Computed values

| compound | space group | theory | result |
|---|---|---|---|
| RbBiSnS3 | P21/m | r2SCAN+rVV10 | electron mass within layers 0.40 m_e; electron density of states mass 0.93 m_e; effective density of conduction states at 300 K 2.2e+19 per cm³; distance to the next conduction band 0.61 eV; hole mass 1.5 m_e; hole mass within layers 2.5 m_e |
| CaCd5Cl12 | C2/m | r2SCAN+rVV10 | electron mass within layers 0.39 m_e; electron density of states mass 0.42 m_e; effective density of conduction states at 300 K 6.8e+18 per cm³; distance to the next conduction band 0.84 eV; hole mass 6.4 m_e; hole mass within layers 7.1 m_e |
| InCrSe3 | No. 11 | r2SCAN+rVV10 | electron mass within layers 0.74 m_e; electron density of states mass 1.6 m_e; effective density of conduction states at 300 K 5.1e+19 per cm³; distance to the next conduction band of its spin 0.00 eV; hole mass 0.70 m_e; hole mass within layers 1.9 m_e |
| CdAsBr | No. 11 | r2SCAN+rVV10 | electron mass within layers 0.23 m_e; electron density of states mass 0.41 m_e; effective density of conduction states at 300 K 6.6e+18 per cm³; distance to the next conduction band 0.92 eV; hole mass 0.94 m_e; hole mass within layers 0.68 m_e |
| HfZrS4 | No. 12 | r2SCAN+rVV10 | electron mass within layers 0.44 m_e; electron density of states mass 1.2 m_e; effective density of conduction states at 300 K 3.5e+19 per cm³; distance to the next conduction band 0.32 eV; hole mass 0.88 m_e; hole mass within layers 1.9 m_e |
| As2Se3 | No. 2 | r2SCAN+rVV10 | electron mass within layers 0.95 m_e; electron density of states mass 1.3 m_e; effective density of conduction states at 300 K 3.6e+19 per cm³; distance to the next conduction band 0.23 eV; hole mass 0.98 m_e; hole mass within layers 1.4 m_e |
| SnGeSe3 | P21/c | r2SCAN+rVV10 | electron mass within layers 0.57 m_e; electron density of states mass 0.58 m_e; effective density of conduction states at 300 K 1.1e+19 per cm³; distance to the next conduction band 0.27 eV; hole mass 0.88 m_e; hole mass within layers 0.69 m_e |
| As2TeSeI2 | No. 6 | r2SCAN+rVV10 | electron mass within layers 0.24 m_e; electron density of states mass 0.74 m_e; effective density of conduction states at 300 K 1.6e+19 per cm³; distance to the next conduction band 0.39 eV; hole mass 0.88 m_e; hole mass within layers 0.67 m_e |
| In2Se3 | No. 12 | r2SCAN+rVV10 | electron mass within layers 0.15 m_e; electron density of states mass 0.14 m_e; effective density of conduction states at 300 K 1.3e+18 per cm³; distance to the next conduction band 0.63 eV; hole mass 0.83 m_e; hole mass within layers 0.85 m_e |
| Ba2(ClO2)4·7H2O | No. 15 | r2SCAN+rVV10 | electron mass within layers 5.4 m_e; electron density of states mass 5.3 m_e; effective density of conduction states at 300 K 3.1e+20 per cm³; distance to the next conduction band 0.06 eV; hole mass 4.1 m_e; hole mass within layers 2.7 m_e |
| AgNbO(SeO3)2 | Cmcm | r2SCAN+rVV10 | electron mass within layers 1.1 m_e; electron density of states mass 3.9 m_e; effective density of conduction states at 300 K 1.9e+20 per cm³; distance to the next conduction band 0.01 eV; hole mass 6.0 m_e; hole mass within layers 4.1 m_e |
| Mn2I3Cl | No. 12 | r2SCAN+U+rVV10 | electron mass within layers 1.1 m_e; electron density of states mass 4.5 m_e; effective density of conduction states at 300 K 2.4e+20 per cm³; distance to the next conduction band of its spin 0.23 eV; hole mass 0.99 m_e; hole mass within layers 0.66 m_e |
| TlPbTiBr6 | No. 1 | r2SCAN+U+rVV10 | electron mass within layers 6.5 m_e; electron density of states mass 7.1 m_e; effective density of conduction states at 300 K 4.8e+20 per cm³; distance to the next conduction band of its spin 0.01 eV; distance to the conduction bottom of the other spin 0.57 eV; hole mass 4.9 m_e |
| Sn2TeSe | Pmc21 | r2SCAN+rVV10 | electron mass within layers 0.52 m_e; electron density of states mass 0.88 m_e; effective density of conduction states at 300 K 2.1e+19 per cm³; distance to the next conduction band 0.24 eV; hole mass 0.33 m_e; hole mass within layers 0.25 m_e |
| InCrS2 | Cm | r²SCAN | electron mass within layers 0.97 m_e; electron density of states mass 4.1 m_e; effective density of conduction states at 300 K 2.1e+20 per cm³; distance to the next conduction band of its spin 0.07 eV; hole mass 2.4 m_e; hole mass within layers 2.2 m_e |
| Zn2Br3Cl | No. 25 | r2SCAN+rVV10 | electron mass within layers 0.31 m_e; electron density of states mass 0.32 m_e; effective density of conduction states at 300 K 4.5e+18 per cm³; distance to the next conduction band 1.21 eV; hole mass 1.6 m_e; hole mass within layers 1.1 m_e |
| C6H8O4Zn | P-1 | r2SCAN+rVV10 | electron mass within layers 4.7 m_e; electron density of states mass 4.8 m_e; effective density of conduction states at 300 K 2.6e+20 per cm³; distance to the next conduction band 0.05 eV; hole mass 5.8 m_e; hole mass within layers 4.7 m_e |
| EuSnI4 | P2/m | r2SCAN+rVV10 | electron mass within layers 0.42 m_e; electron density of states mass 0.86 m_e; effective density of conduction states at 300 K 2e+19 per cm³; distance to the next conduction band of its spin 0.49 eV; distance to the conduction bottom of the other spin 0.04 eV; hole mass 27 m_e |
| RbLiSnO2 | No. 12 | r2SCAN+rVV10 | electron mass within layers 0.72 m_e; electron density of states mass 1.0 m_e; effective density of conduction states at 300 K 2.6e+19 per cm³; distance to the next conduction band 1.01 eV; hole mass 2.3 m_e; hole mass within layers 2.2 m_e |
| NaSbI4 | No. 12 | r2SCAN+rVV10 | electron mass within layers 0.31 m_e; electron density of states mass 0.52 m_e; effective density of conduction states at 300 K 9.3e+18 per cm³; distance to the next conduction band 0.49 eV; hole mass 1.5 m_e; hole mass within layers 1.5 m_e |
| C14H9Cu2N5S2 | No. 2 | r2SCAN+rVV10 | electron mass within layers 9.9 m_e; electron density of states mass 10 m_e; effective density of conduction states at 300 K 8e+20 per cm³; distance to the next conduction band 0.01 eV; hole mass 2.9 m_e; hole mass within layers 1.9 m_e |
| NaSeBr4 | No. 2 | r2SCAN+rVV10 | electron mass within layers 0.46 m_e; electron density of states mass 1.0 m_e; effective density of conduction states at 300 K 2.6e+19 per cm³; distance to the next conduction band of its spin 1.84 eV; hole mass 0.40 m_e; hole mass within layers 0.29 m_e |
| AgSeH | No. 39 | r2SCAN+rVV10 | electron mass within layers 0.32 m_e; electron density of states mass 0.39 m_e; effective density of conduction states at 300 K 6e+18 per cm³; distance to the next conduction band 0.23 eV; hole mass 0.46 m_e; hole mass within layers 0.36 m_e |
| Mg3CrBr8 | C2/m | r2SCAN+U+rVV10 | electron mass within layers 3.5 m_e; electron density of states mass 3.6 m_e; effective density of conduction states at 300 K 1.7e+20 per cm³; distance to the next conduction band of its spin 2.18 eV; hole density of states mass 15 m_e; effective density of valence states at 300 K 1.4e+21 per cm³ |